Simulation summary

Calculations on MgAsP (I212121) (1 + 1 superlattice) with DFT (PBEsol) yield a volume of 22.3 Å³/atom.